Calculated properties

| crystal | space group | theory | Re(ε) at 633 nm | imaginary part of the dielectric function at 633 nm |
|---|---|---|---|---|
| La2AgGa7 | P-4m2 | DFT (r2SCAN) | -2.1 | 29 |
| BaIr2GaB | I4mm | DFT (r2SCAN) | 5.6 | 13 |
| LaAsS | Pnma | DFT (r2SCAN) | 10 | 8.1 |
| ZnGa8 | I4/mmm | DFT (r2SCAN) | -62 | 18 |
| ScRuSn2 | I4/mmm | DFT (r2SCAN) | -4.1 | 24 |
| Sr3Ni4As4 | Immm | DFT (r2SCAN) | 0.11 | 9.2 |
| La2AgZn16 | R3m | DFT (r2SCAN) | -5.7 | 31 |
| Mg4Cu2Zn | R-3m | DFT (r2SCAN) | -14 | 25 |
| Hf2IrPd intermetallic | No. 12 | DFT (r2SCAN) | 2.6 | 19 |
| W10GeSi5 | I422 | DFT (r2SCAN) | -0.25 | 24 |
| Zr6CoPd2 intermetallic | No. 189 | DFT (r2SCAN) | -5.9 | 24 |
| Sc5Se6 | C2/m | DFT (r2SCAN) | 2.2 | 1.6 |
| MgRuZn intermetallic | No. 74 | DFT (r2SCAN) | 0.38 | 24 |
| MnNiZnGa intermetallic | No. 216 | DFT (r2SCAN) | -0.42 | 8.8 |
| Ca4LaGa5 intermetallic | No. 123 | DFT (r2SCAN) | -11 | 17 |
| ScZnGe | P63/mmc | DFT (r2SCAN) | 5.0 | 23 |
| Ca12Zn6Al intermetallic | No. 204 | DFT (r2SCAN) | -12 | 8.2 |
| Ti3Ir5 intermetallic | No. 65 | DFT (r2SCAN) | 17 | 31 |
| TiRuPdAl intermetallic | No. 99 | DFT (r2SCAN) | 8.7 | 19 |
| lanthanum copper phosphide LaCu4P3 | No. 129 | DFT (r2SCAN) | 15 | 18 |
| praseodymium aluminum silicide PrAlSi2 | No. 164 | DFT (r2SCAN) | 5.1 | 24 |
| PrRhC2 | Amm2 | DFT (r2SCAN) | 9.1 | 14 |
| scandium manganese cobalt boride ScMnCoB2 | No. 119 | DFT (r2SCAN) | 0.61 | 24 |
| ErRuGa3 | Pm-3m | DFT (r2SCAN) | 2.5 | 26 |